{"formula": "TaPt6Pb", "sg": "#123", "xc": "LAK", "remark": "doubtful: it includes the strain energy of another functional's geometry", "formation energy per atom [eV atom⁻¹]": -0.37}